DFT results

Crystal, Symmetry, Functional, Remark, "Energy of mixing ΔE_mix (reference states: Ti4Ir3 and Ti4Ru3, both in space group R-3) [meV per atom]"
triclinic IrRu2Ti4, P-1, DFT (LDA), doubtful: it includes the strain energy of another functional's geometry, -36.26